Task: estimate the SevenNet-l3i5 (machine-learned potential) result for Te_Se (q = 0) (site 1 of 3) in Zn6CdSe3Te4 in R3m, no. 160 (42-atom simulation cell, with respect to the elemental phases).
Answer: ΔEf 0.37 eV

Task: estimate the r²SCAN+rVV10 result for a neutral Ni vacancy in ScNi4Au in F-43m (24-atom cell, from the pure elements).
Answer: ΔEf 1.22 eV

Q: What does DFT (PBEsol) give for Li_La (q = 0) in double perovskite ReLa2LiO6 (40-atom simulation cell, with respect to the elemental phases)?
A: The ΔEf is 3.36 eV.

Task: estimate the MS0 result for a neutral Ac vacancy in NaAcFeH6 in P3m1 (54-atom cell, from the pure elements) (remark: doubtful: it includes the strain energy of another functional's geometry).
Answer: ΔEf 5.37 eV

Q: What does rVV10 give for O_i (q = 0) in ruthenium(III) iodide (RuI3) in P63/mcm, no. 193 (24-atom simulation cell, I-rich chemical potentials) (remark: doubtful: the cells may differ in a second way, such as a distortion that only some of them made, so their differences needn't come from the stated change)?
A: The ΔEf is -0.56 eV.

Q: What does SCAN give for a neutral S vacancy (site 6 of 6) in HgZnS2 in Pm (24-atom cell, from the pure elements) (remark: doubtful: it includes the strain energy of another functional's geometry)?
A: The ΔEf is 1.86 eV.

Task: estimate the PET-OMat-S+D3(BJ) (machine-learned potential) result for a neutral Sn interstitial in CsKZnSn in P21/m (32-atom cell, from the pure elements).
Answer: ΔEf 0.85 eV

Q: What does DFT (r2SCAN) give for a neutral Au-on-Pd antisite (4-fold site) in La2Pd3AuAs4 in P-4m2 (30-atom cell, from the pure elements)?
A: The ΔEf is 0.81 eV.

Q: What does hybrid DFT (HSE06) give for Ga_Au (q = 0) in Ga2Au2Ba in I4/mmm, no. 139 (25-atom simulation cell, with respect to the elemental phases) (remark: doubtful: it includes the strain energy of another functional's geometry)?
A: The ΔEf is -0.05 eV.

Task: estimate the r²SCAN+SOC result for F_i (q = 0) in ordered Ba0.8Sr0.2Te in R-3m, no. 166 (30-atom simulation cell, with respect to the elemental phases) (remark: doubtful: it includes the strain energy of another functional's geometry).
Answer: ΔEf -3.09 eV

Q: What does PET-MAD-S 1.6 (machine-learned potential) give for a neutral Sn vacancy in Ca3Sn in P63/m (24-atom cell, Ca-rich)?
A: The ΔEf is 0.86 eV.

Q: What does DFT (r2SCAN) give for Ba_i (q = 0) in NbBiBa2O6 in R3, no. 146 (30-atom simulation cell, with respect to the elemental phases)?
A: The ΔEf is 1.66 eV.

Task: estimate the PET-OMAD-S (machine-learned potential) result for a neutral Ge vacancy in HgGeTe in P3m1 (27-atom cell, from the pure elements).
Answer: ΔEf 0.54 eV

Task: estimate the AM05 result for a neutral Li interstitial in MgHgZn4S6 in P3m1 (36-atom cell, from the pure elements) (remark: doubtful: it includes the strain energy of another functional's geometry).
Answer: ΔEf 0.28 eV

Q: What does hybrid DFT (HSE06) give for a neutral W vacancy (site 3 of 6) in TaNbW14 in Cmmm (32-atom cell, from the pure elements) (remark: doubtful: it includes the strain energy of another functional's geometry)?
A: The ΔEf is 4.31 eV.

Q: What does DFT-LDA give for Va_Hf (q = 0) in NbHfVC3 in P3m1, no. 156 (24-atom simulation cell, with respect to the elemental phases) (remark: doubtful: it includes the strain energy of another functional's geometry)?
A: The ΔEf is 7.50 eV.